Crystal & Theory & Work function [eV] & Ordering energy [meV] & Film's stress [N/m] & Work of separation [J/m²] \\
\hline
Pd(100)|MgO|NiO|NiO at +2% strain & r2SCAN & 3.87 & 130 & -7.89 & 1.05 \\